{"compound": "hexagonal GaTe", "space_group": "P63/mmc", "method": "HSE06+D3", "net magnetic moment [μB per atom]": 0.00}
{"compound": "Ca2Ge2Bi", "space_group": "No. 127", "method": "linear response in PBEsol", "electron-phonon coupling λ": 0.30}
{"compound": "Ta2BS2", "space_group": "P-3m1", "method": "r2SCAN", "density [g/cm³]": 8.47, "energy above competing phases [meV/atom]": 45, "cohesive energy [eV/atom]": 6.66, "states at Fermi level [per eV per atom]": 0.26}
{"compound": "Hf2MoGe2", "space_group": "No. 127", "system": "element: Ge", "method": "PBEsol, harmonic", "lowest optical phonon at Γ (negative if imaginary) by PBEsol [cm⁻¹]": 56, "highest phonon at Γ without the LO shift by PBEsol [cm⁻¹]": 286, "lowest phonon among the waves that double the cell (negative if imaginary) by PBEsol [cm⁻¹]": 60, "most imaginary phonon (negative, or 0 if there is none) by PBEsol [cm⁻¹]": 0, "top of the phonon spectrum by PBEsol [cm⁻¹]": 295, "mean phonon frequency by PBEsol [cm⁻¹]": 173}
{"compound": "Sr2Mg2Hg", "space_group": "Immm", "method": "r2SCAN", "formation energy [eV per atom]": -0.22}
{"compound": "YCuSe2", "space_group": "No. 156", "method": "r²SCAN+rVV10", "calculated Kane energy of the transition across the least direct gap [eV]": 4.82}
{"compound": "Ga5As2PS3", "space_group": "No. 25", "method": "HSE06", "calculated least direct gap [eV]": 2.06}
{"compound": "KCuTe2", "space_group": "P4/mbm", "method": "r²SCAN+rVV10", "lowest optical vibration at Γ [cm⁻¹]": 24, "highest vibration at Γ, with the longitudinal shift [cm⁻¹]": 250}
{"compound": "Ni3Si7P10", "space_group": "No. 5", "method": "r2SCAN", "volume [Å³ per atom]": 17.3}
{"compound": "Na5Li4Ca3O4", "space_group": "No. 164", "method": "r2SCAN", "formation energy [eV per atom]": -1.49}
{"compound": "RbSiH3", "space_group": "R3m", "method": "r²SCAN+rVV10", "net magnetic moment [μB per atom]": 0.00}
{"compound": "LiRuGa2", "space_group": "No. 225", "method": "PBEsol", "density [g/cm³]": 7.69, "states at Fermi level [per eV per atom]": 0.40}